compound	case	theory	remark	adsorption energy (negative if bound) [eV]	change in adsorption energy from the clean surface (positive if weaker) [eV]
I adatom on mixed-terminated (Ru/Si) CsCl-type RuSi(110) in the presence of 7.2 adsorbed Cl per nm²	in-plane cell area 0.97 nm²	RPBE//rev-vdW-DF2	the same calculation in rev-vdW-DF2 missed its lab check on clean surfaces; the layer rearranges into a higher form than its reference, and a lower one may exist	-1.29	0.83